Computed values

trigonal Ni2Ir (P-3m1) by r2SCAN → calculated electronic band gap 0.00 eV
triclinic C9H10O4 (P1) by HSE06 → calculated electronic band gap 4.02 eV
tetragonal La5InSe4 (I4/m) by HSE06 → calculated electronic band gap 0.00 eV
SrCaZnGa (Amm2) by r2SCAN → calculated electronic band gap 0.00 eV